Calculated properties

compound & case & functional & remark & transition-state energy relative to the separated reactants [eV] & activation barrier relative to the adsorbed state [eV] & inhibitor-induced shift in transition-state energy (inhibited minus uninhibited surface, each at its best site) [eV] & reaction energy from the separated reactants to the adsorbed products [eV] & E(separated products) − E(separated reactants) [eV] \\
\hline
amorphous SiO2 with 4.1 OH per nm² & reaction Mo(CO)6 → Mo(CO)5* + CO at a full inhibitor layer of methanesulfonic acid (bound by MeSO3H + OH* → CH3SO3* + H2O; 3.4 per nm²), 1.45 nm² cell & rev-vdW-DF2//r²SCAN+rVV10 & not checked against measurements; one patch of a glass that a learned potential made; the slab has a lower form & 1.67 & 2.15 & 1.15 & 1.52 & 1.60 \\